crystal & system & functional & remark & result \\
\hline
otherwise clean Si(001)-2×1 with its in-plane lattice constant strained by −1.5% & reaction SiH2Cl* → SiHCl* + H* (decomposition of an adsorbed fragment; the group's H moves to a surface Si atom that is three or more bonds from its site, and its Si atom bonds to a surface Si atom that is two bonds from its site) at the two atoms of one dimer (Si-SiH2Cl and Si-Cl), 2.29 nm² cell & r2SCAN+rVV10 & not checked against measurements & reaction energy -0.90 eV \\
the reaction Ru(CH2CHCH2)* + H* → Ru* + CH3CHCH2* on Ru(0001) & - & RPBE//rev-vdW-DF2 & this method puts whole depositions too far uphill & surface reaction energy ΔE, each adsorbate in its own cell 0.64 eV \\
β-Si3N4(0001) with 6.0 NH2 and 6.0 NH per nm² & reaction N-SiH2I* + N → N-SiHI* + NH (hydrogen abstraction by a radical; following N-H* + SiH2I2 → N-SiH2I* + HI; the grafted Si is bonded to one NH of the surface), 1.50 nm² cell & r2SCAN+rVV10 & not checked against measurements & energy of reaction ΔEr (reactants and products both separated) 0.22 eV; reaction energy from isolated reactants to adsorbed products (before desorption) 0.00 eV; E_des of the gas-phase product 0.22 eV \\
the reaction CH2C(C)NH2* → CHC(C)NH2* + H* on Co(0001) & - & r2SCAN+rVV10//rev-vdW-DF2 & not checked against measurements & surface reaction energy ΔE, each adsorbate in its own cell 0.04 eV \\